According to r²SCAN0, Be2HfF8 (space group P4/nnc) has a calculated smallest valence-to-conduction band separation at the same k-point of 10.43 eV, a crystallographic density D_x of 4.46 g/cm^3 and a ΔE vs. competing phases of 24 meV per atom.
At the r²SCAN+rVV10 with HSE06 band edges level, HfS2 on ZrSeS (remark: this method failed a lab check: barrier for holes) shows a VBO (ZrSeS − HfS₂) of 0.636 eV.
At the r²SCAN+rVV10 with HSE06 band edges level, cubic ZnS(110) contacted by hexagonal Tm(101̄0), lattice match 2 (remark: this method failed a lab check: a barrier's change between two metals on one substrate; 4f levels left out) shows an n-type Schottky barrier height of 1.10 eV and a p-type Schottky barrier height of 2.30 eV.
At the r²SCAN+rVV10 level, the cubic HfN(100)/C15 YNi₂(100) interface shows a W_sep of 2.60 J m⁻², a closest atomic contact across the interface of 1.90 angstrom and a contact potential difference of -1.74 eV.
According to r²SCAN+rVV10, the bcc Mo(110)/cubic ZnAl₂O₄(110) interface has a closest atomic contact across the interface of 2.15 angstrom and a potential step due to the interface dipole of -0.350 eV.
At the DFT (r2SCAN) level, Ca2PbO4 (space group Pbam) shows a bulk modulus B_0 of 118 GPa.
According to r²SCAN with HSE06 band edges, the interface between Sc₃Si₅ and GaP(110) (remark: this method failed a lab check: a barrier's change between two contacts on one III–V crystal; this method failed a lab check: a barrier's change between two nitrides or other such compounds on Si or Ge) has an n-type Schottky barrier height of 0.985 eV and a p-type Schottky barrier height of 1.25 eV.
At the DFT (LDA) level, Be₂Ni₃Zr (space group No. 65) shows a total magnetic moment per atom of 0.0 μB per atom.
At the DFT (r2SCAN) level, the (001) surface of Mg2TaIr2 (space group I4/mmm) shows a surface formation energy of 0.6 J m⁻².
At the r²SCAN+rVV10 level, P4/mmm MnAl(201) on R-3m Bi2Te2Se(0001) shows a closest atomic contact across the interface of 2.58 angstrom and a potential step due to the interface dipole of -0.592 eV.
According to r²SCAN+rVV10 with HSE06 band edges, MoSi₂(110)/monolayer MoSe₂ (remark: this method failed a lab check: a barrier's change between two contacts, against spectra) has an n-type Schottky barrier height of 0.540 eV and a p-type Schottky barrier height of 1.26 eV.
At the DFT (r2SCAN) level, ilmenite-type calcium metaplumbate (space group No. 148) shows a crystallographic density D_x of 6.78 g/cm^3 and an E_coh per atom of 4.65 eV atom⁻¹.
At the r²SCAN+rVV10 level, Fm-3m BaO(100) on P63/mmc WS2(0001) shows a W_sep of 0.452 J m⁻², a closest atomic contact across the interface of 3.47 angstrom and a potential step due to the interface dipole of -1.31 eV.
According to a dielectric-dependent hybrid + spin-orbit coupling, the β-Al₀.₅In₀.₂₅Ga₁.₂₅O₃/β-(AlₓGa₁₋ₓ)₂O₃ (x = 0.75) heterojunction, coherently strained to (2̄01)-oriented β-Al₀.₇₅Ga₁.₂₅O₃ (remark: this method failed a lab check: barrier for holes) has a VBO (β-Al₀.₅In₀.₂₅Ga₁.₂₅O₃ − β-Al₁.₅Ga₀.₅O₃) of 0.606 eV.
At the r²SCAN+rVV10 level, the interface between Ir(001) and wolframite-type InTaO₄(010) shows a film–substrate separation of 2.00 angstrom.
According to r²SCAN+rVV10 with HSE06 band edges, Ti(0001) on YF3(001) (β-YF3 structure) has an n-type Schottky barrier height of 3.28 eV.
According to an estimate of the branch point (r²SCAN), InTlTeO₆ (space group No. 150) has an E_CNL − E_V of 2.80 eV.
At the r²SCAN+rVV10 level, InSeS (space group No. 14) shows a shear elastic modulus of 18 GPa and a Young's modulus E of 47 GPa.
At the r²SCAN+rVV10 level, Fm-3m Al(100) on R-3m CuGaO2(01-12) shows a closest atomic contact across the interface of 1.82 angstrom and a potential step due to the interface dipole of 0.285 eV.
At the r²SCAN+rVV10 with HSE06 band edges level, tetragonal Ba₂OTe(001) covered by rock-salt KF(100) shows a VBO (KF − Ba₂OTe) of -4.29 eV and a CBO (KF − Ba₂OTe) of 1.70 eV.
At the r²SCAN+rVV10 level, V(110) on YF3(010) (β-YF3 structure) (remark: this method failed a lab check: a work of adhesion's change between two substrates) shows a W_sep of 0.700 J m⁻², a W_adh (upper limit 2 × metal surface energy) of 0.698 J m⁻² and a contact angle (CA) of 140 deg.
According to r²SCAN+rVV10 with HSE06 band edges, Fm-3m PbTe(100) on P42/mnm MgTa2O6(100) has a VBO (PbTe − MgTa₂O₆) of 3.91 eV and a CBO (PbTe − MgTa₂O₆) of -0.145 eV.
According to DFT (r2SCAN), Al₃Zr₇HfY (space group No. 11) has a bulk modulus B_0 of 95 GPa.
At the r²SCAN+rVV10 with HSE06 band edges level, cubic BaZrO₃(100) contacted by cubic TiRu(110), lattice match 3 (remark: this method failed a lab check: a barrier's change between two metals on one substrate) shows an n-type Schottky barrier height of 1.21 eV and a p-type Schottky barrier height of 3.47 eV.
At the DFT (r2SCAN) level, Re₂TaTi (space group No. 225) shows a ΔH_f of -0.5 eV atom⁻¹.
According to r²SCAN+rVV10, FeCrV₂ (space group No. 225) (partner: Zn(0001)) has an interfacial adhesion work W_adh with Zn(0001) at the r²SCAN+rVV10 level of 3.35 J m⁻².
According to r²SCAN+rVV10, the fcc Ag(100)/C49 ZrSi₂(010) interface has a W_sep of 2.26 J m⁻², a closest atomic contact across the interface of 2.50 angstrom and a contact potential difference of 0.0876 eV.
According to r²SCAN+rVV10, Au₂S in bilayer form has a normal stiffness of 69.3 GPa/nm, a shear stiffness of 6.56 GPa/nm and a gap between the layers' outermost nuclei of 1.62 angstrom.
At the r²SCAN+rVV10 level, the cubic MgSe₂(100)/cubic ZnSe₂(100) interface shows a W_sep of 0.894 J m⁻², a closest atomic contact across the interface of 2.66 angstrom and a potential step due to the interface dipole of -0.0960 eV.
At the r²SCAN+rVV10 with HSE06 band edges level, Fm-3m Rb2SnCl6(110) on Fd-3m Lu2Ti2O7(110) shows a VBO (Rb₂SnCl₆ − Lu₂Ti₂O₇) of -0.818 eV and a CBO (Rb₂SnCl₆ − Lu₂Ti₂O₇) of -1.31 eV.
According to r²SCAN+rVV10 with HSE06 band edges, P63/mmc BN(0001) on Imma Zn2SnO4(001) [spinel (100)] has a VBO (BN − Zn₂SnO₄) of 0.572 eV and a CBO (BN − Zn₂SnO₄) of 3.27 eV.
According to r²SCAN+rVV10 with HSE06 band edges, cubic Si(111) covered by hexagonal Sc₂O₂S(0001) has a VBO (Sc₂O₂S − Si) of -1.97 eV and a CBO (Sc₂O₂S − Si) of 0.156 eV.